First-principles data

the gas-phase reaction TiCl3 → TiCl2 + Cl by ωB97M-V//PBE0-D3(BJ) in PySCF -> molar enthalpy of reaction at 298 K 420.7 kJ mol⁻¹
Sr-substituted polar orthorhombic HfO₂ with Sr on 3.12% of cation sites and 1.56% of the O sites vacant to compensate it, biaxially strained (-2%) (111) film, one Hf₃₁SrO₆₃ special quasi-random supercell, monodomain state, direction 1 the long axis and direction 3 the polar axis, with P measured from fluorite by DFT-LDA (remark: not checked against measurements) -> stress-form piezoelectric constant (e33) -2.02 C/m2, stress-form piezoelectric constant (e31) -1.01 C/m2, stress-form piezoelectric constant (e32) -1.67 C/m2, stress-form piezoelectric constant (e15) -0.09 C/m2, stress-form piezoelectric constant (e24) 0.66 C/m2